DFT results

| Compound | Case | Functional | Remark | O 1s BE shift vs. mean O BE of the defect-free film [eV] |
|---|---|---|---|---|
| amorphous InGaZnO4 quenched at 3 K/ps | O atom (neighbours Zn at 1.94 Å (which has 5 O), Zn at 2.01 Å (4 O), In at 2.13 Å (5 O), Zn at 2.14 Å (4 O); 2.44 Å from the defect) at interstitial H (charge -1; as H on metal; nearest metals Zn at 1.6 Å, Zn at 1.7 Å, Ga at 2.7 Å, In at 2.9 Å and In at 3.3 Å) | HSE06 ΔSCF on r²SCAN geometries | not checked against measurements; a learned potential made the glass; usually not the lowest form at this charge; without the cell's charged background, about 0.2 eV higher per unit of positive charge | -0.83 |